First-principles data

LDA predicts that As1 In2 P1 (R-3m, rhombohedral) has a N(E) within ~0.4 eV of E_F of 0.497 states/eV per atom.
PBEsol predicts that HfZrTiN3 (C2) has a N(E) within ~0.4 eV of E_F of 0.391 states/eV per atom.